* Pt<sub>3</sub>Pa (P6<sub>3</sub>/mmc), face: (0 0 1), rich: Pt: DFT (r2SCAN) surface energy of the lowest termination of (001) at the Pt-rich limit 1.45 J/m², work function of the lowest termination of (001) at the Pt-rich limit 4.40 eV